We ran PET-OMat-S (machine-learned potential) on GaIn₂Sb₃ (space group Imm2) (remark: without LO-TO splitting) and found that its ω_max(Γ) is 191 cm-1.
When AlAs₅In₄ (space group I-4m2) is calculated with PET-OMat-S+D3(BJ) (machine-learned potential) (remark: without LO-TO splitting), the ω_max(Γ) is 341 cm-1.